Computed values

θ-CuAl2 (112)[1-10] STGB containing Zn substituted for Cu, 1.21 solute atoms/nm²
functional: PBEsol
remark: not checked against measurements; may include another fault beside the boundary; a lower structure may exist
segregation energy at the most favorable site relative to the corresponding bulk CuAl2 site, negative if segregating: -0.13 eV